[r²SCAN] Fe₃Pd₅ [Cmmm]: V/N = 14.1 A^3/atom
[r2SCAN+U] La₂Ni₂O₅ [C2/c]: V/N = 12.7 A^3/atom
[r2SCAN+rVV10] Ta₂VSe₆ [P3̄1m]: V/N = 22.2 A^3/atom
[HSE06] Cu2ZnSiSeS3 [P1]: V/N = 19.1 A^3/atom